- orthorhombic Na3Au2Bi3 (Cmcm): r²SCAN cell volume per atom 27.4 Å3/atom
- cubic ZnMnCr4S8 (F-43m): HSE calculated bandgap energy 1.85 eV
- rhombohedral Pb3As2Te2S4 (R-3m): r2SCAN+rVV10 B_0 43 GPa
- orthorhombic ThCo2Al5 (001) surface (Immm), spin polarization neglected: r²SCAN surface energy γ 1.77 J/m2
- orthorhombic Ho2Ir3Ga9 (100) surface (Cmcm): r²SCAN surface energy γ 1.39 J/m2
- CuBe2GaTe4 (I-42m): HSE calculated smallest direct gap 2.35 eV, calculated band gap in the presence of spin-orbit coupling 1.35 eV, density ρ 5.52 g cm⁻³, energy relative to competing phases 20 meV/atom
- rhombohedral YB (0001) surface (R-3m): r2SCAN+rVV10 surface energy γ 1.05 J/m2
- AcIr2Ga4 (Pnma), (101) surface: RPBE energy of hydrogen adsorption with the revised Perdew–Burke–Ernzerhof (RPBE) functional -0.552 eV, ΔE_CO* (RPBE) -1.76 eV, relative adsorption energy E_ad(H) − E_ad(CO) at the RPBE level 1.21 eV
- rhombohedral PbTi(BO3)2 (R-3): r²SCAN cell volume per atom 11.4 Å3/atom
- β-silicon nitride: derived from a search for surface states (r2SCAN) semi-local surface gap normalised to the bulk value, E_g,surf/E_g,bulk 47 %
- ZnTiNb2O8 (P2): r2SCAN+rVV10 cell volume per atom 10.9 Å3/atom
- Ce2ZrO6 (P-3m1): r²SCAN total magnetic moment per atom 0.00 μ_B/atom
- trigonal Li5NiNb6O18 (P3): r²SCAN G 69 GPa, Young's modulus of elasticity 177 GPa
- Ti2AlN MAX phase: OFR2 density ρ 4.39 g cm⁻³, electronic density of states at the Fermi level N(E_F) 0.47 per eV per atom; vs experiment: density = 4.3 g/cm³ (H phase, from X-ray lattice parameters)
- K2NaCl3 (P-3m1), (10-13) surface: r²SCAN surface energy γ 0.22 J/m2
- orthorhombic TaPt2 (Immm): r²SCAN total magnetic moment per atom 0.00 μ_B/atom
- rhombohedral arsenic: r2SCAN+D4 G 26 GPa, Young's modulus of elasticity 64 GPa; vs experiment: Young's modulus = 39.8 GPa
- hexagonal CuSCN (copper(I) thiocyanate) (P63mc): r²SCAN G 16 GPa, Young's modulus of elasticity 45 GPa
- cubic BaCu3S3 (Pm-3n): HSE calculated bandgap energy 0.00 eV
- monoclinic In5Sn2Bi5 (31-3) surface (C2/m): r2SCAN+rVV10 E_vac − E_F 4.02 eV
- monoclinic NbTeSe (001) surface (P21/m): r2SCAN+D4 surface energy γ 0.21 J/m2
- Ca5(BO3)3F (Cm): r²SCAN B_0 96 GPa
- orthorhombic SrIr2O6 (Pnma): r²SCAN density ρ 8.44 g cm⁻³, energy relative to competing phases 29 meV/atom, cohesive energy 5.06 eV/atom, electronic density of states at the Fermi level N(E_F) 0.53 per eV per atom
- α-lithium boron nitride: HSE calculated smallest direct gap 5.25 eV, density ρ 1.79 g cm⁻³, energy relative to competing phases -169 meV/atom; vs experiment: Li3BN2 (α, tetragonal, P42212): density = 1.747 g/cm³ (calculated from X-ray cell)